compound  symmetry  functional  theoretical electronic band gap [eV]
Au3In  Fmmm  PBEsol  0.0
Ca2MgInO  P4/mmm  HSE06  0.0